First-principles data

Task: estimate the GGA-PBE result for trigonal Li7Pt2As3 (P3m1).
Answer: total magnetic moment per atom 0.00 μ_B/atom

Q: What does r²SCAN give for tetragonal Rb3LaF6 (P4_2/mcm)?
A: The crystallographic density Dx is 4.13 g cm⁻³, the energy above the lowest-energy combination of other phases is 55 meV atom⁻¹ and the E_coh is 4.64 eV atom⁻¹.